Computed values

monoclinic W3Re2O16 (space group C2, No. 5) by r2SCAN+U+rVV10 -> magnetic moment 0.0 μB/atom
RbScO2 (space group P212121) by r²SCAN -> magnetic moment 0.0 μB/atom
TaW2MoN6 (space group Cmcm) by GGA-PBEsol -> magnetic moment 0.0 μB/atom
Ti2Si (space group Immm) by r²SCAN -> magnetic moment 0.0 μB/atom
orthorhombic NiGaGe (space group Cmce, No. 64) by r²SCAN -> magnetic moment 0.0 μB/atom
tetragonal K2Sn2O3 (space group P4_2/nnm, No. 134) by r²SCAN -> magnetic moment 0.0 μB/atom
V3Ni9Cu2Zn2 (space group P21/m) by r²SCAN (remark: the magnetic order is undecided) -> magnetic moment 0.0 μB/atom
tetragonal Sc8C5H3 (space group P-4m2, No. 115) by GGA-PBEsol -> magnetic moment 0.0 μB/atom
KCu3S2 (space group P-3m1) by r²SCAN -> magnetic moment 0.0 μB/atom
orthorhombic GeSeF2 (space group Pna2_1, No. 33) by HSE -> magnetic moment 0.0 μB/atom
CuTaO3 (space group R-3c) by HSE -> magnetic moment 0.0 μB/atom
trigonal LiTi2Ta6Nb10C15S6 (space group P31m, No. 157) by r²SCAN -> magnetic moment 0.0 μB/atom
monoclinic LiSr8Cu3(AsO4)7(SO4) (space group Pm, No. 6) by r2SCAN+U (remark: the magnetic order is undecided) -> magnetic moment 0.0 μB/atom
calcium ferrite-type MgAl2O4 (space group Pnma) by HSE -> magnetic moment 0.0 μB/atom
cubic Lu3RhZn2N (space group Fd-3m, No. 227) by GGA-PBEsol -> magnetic moment 0.0 μB/atom
triclinic Rb8Mo3O12(AsO4) (space group P-1, No. 2) by r²SCAN (remark: the magnetic order is undecided) -> magnetic moment 0.0 μB/atom
orthorhombic AgScSnSe4 (space group Imma, No. 74) by r²SCAN -> magnetic moment 0.0 μB/atom
hexagonal RbNa2Sc2InO6 (space group P6_3/mmc, No. 194) by HSE -> magnetic moment 0.0 μB/atom
monoclinic BiAlS3 (space group Cm, No. 8) by r2SCAN+rVV10 -> magnetic moment 0.0 μB/atom
GaAlSeS2 (space group P-3m1) by r2SCAN+rVV10 -> magnetic moment 0.0 μB/atom
trigonal Mg5Sc10Zr2Te21Se3 (space group P3m1, No. 156) by r2SCAN+rVV10 -> magnetic moment 0.0 μB/atom
trigonal ordered Cd0.75Zn0.25Te (space group P3m1, No. 156) by r2SCAN+rVV10 -> magnetic moment 0.0 μB/atom
tetragonal MgCo2Al6O12 (space group I4_1/amd, No. 141) by r2SCAN+U+rVV10 -> magnetic moment 0.0 μB/atom
trigonal CdTa2O6 (space group P-31m, No. 162) by HSE -> magnetic moment 0.0 μB/atom
monoclinic CsCa2Nb3O10 (space group P2_1/c, No. 14) by r²SCAN -> magnetic moment 0.0 μB/atom
triclinic TiTa5Re10N24 (space group P-1, No. 2) by r²SCAN -> magnetic moment 0.0 μB/atom
Y2ThNi2 (space group C2/m) by r²SCAN -> magnetic moment 0.0 μB/atom
orthorhombic NaCrTiO4 (space group Pmmn, No. 59) by r²SCAN -> magnetic moment 0.0 μB/atom
trigonal Li2C6(CO3) (space group P-3c1, No. 165) by r2SCAN+rVV10 -> magnetic moment 0.0 μB/atom
Ba2PdPt (space group P-3m1) by r²SCAN -> magnetic moment 0.0 μB/atom
cubic SnWO4 by r2SCAN+U+rVV10 -> magnetic moment 0.0 μB/atom
monoclinic Sn9As6OSe2 (space group Cm, No. 8) by r²SCAN -> magnetic moment 0.0 μB/atom